{"formula": "clean TiN(100)", "case": "reaction Ru(tmm)(CO)3 → Ru(tmm)(CO)2* + CO* (Ru(tmm)(CO)3 = tricarbonyl(trimethylenemethane)ruthenium) at a full inhibitor layer of ethanol (bound by EtOH → C2H5O* + ½ H2; 6.7 per nm²), less one molecule per cell,, 1.78 nm² supercell", "xc": "r²SCAN+rVV10", "partial charge of the reacting Ti atom at the transition state from Bader analysis [e]": 1.85, "partial charge of the reacting Ru atom at the transition state from Bader analysis [e]": 0.85, "partial charge of the reacting C atom at the transition state from Bader analysis [e]": 0.88}
{"formula": "bare C54-TiSi2(001)", "case": "reaction Hf(NMe2)4 → Hf(NMe2)3* + NMe2* (Hf(NMe2)4 = tetrakis(dimethylamido)hafnium) at a full inhibitor layer of 3-hexyne (bound by hexyne → C6H9* + H*; 2.6 per nm²), 1.57 nm² cell", "xc": "r²SCAN+rVV10", "remark": "the slab has a lower form", "partial charge of the reacting Ti atom at the transition state from Bader analysis [e]": 1.48, "partial charge of the reacting Hf atom at the transition state from Bader analysis [e]": 2.33, "partial charge of the reacting N atom at the transition state from Bader analysis [e]": -1.18}
{"formula": "fluorinated rutile TiO2(110), with 5.2 terminal F and 5.2 bridging F per nm²", "case": "etch step *TiF2 + HF(g) → *TiF2-F + H (on 1 O) (HF splitting its H-F bond), at a site where one Ti atom starts bonded to O at 1.86, O at 1.90, O at 1.90, O at 2.02, F at 1.97, F at 1.97 Å, 1.15 nm² cell", "xc": "r²SCAN+rVV10", "remark": "sensitive to the slab's thickness; the surface is metastable, as it has a lower form", "TS Bader partial charge on the reacting Ti atom [e]": 2.41, "TS Bader partial charge on the reacting O atom [e]": -1.27, "TS Bader partial charge on the reacting F atom [e]": -0.65, "TS Bader partial charge on the reacting H atom [e]": 0.67}